{"formula": "amorphous MoO₃ slab with a surface OH density of 4.1 per nm², modeling the native oxide on molybdenum", "case": "reaction O-H* + MoCl5 → O-MoCl4* + HCl at a full inhibitor layer of aniline (bound by aniline + OH* → C6H6N* + H2O; 2.7 per nm²), less one molecule per cell,, 1.46 nm² cell, gas at 10 Pa", "xc": "transition-state theory on r²SCAN+rVV10", "remark": "not checked against measurements; from a constrained structure, not a true saddle; one patch of a glass that a learned potential made; the constraint may raise the top; the separated products may be too high; with estimated vibrations", "log10(r_net / s⁻¹) per site at 250 °C, competing reactions neglected": 2.9, "log10(r_net / s⁻¹) per site at 400 °C, competing reactions neglected": 4.0, "log10(r_net / s⁻¹) per site at 550 °C, competing reactions neglected": 3.7}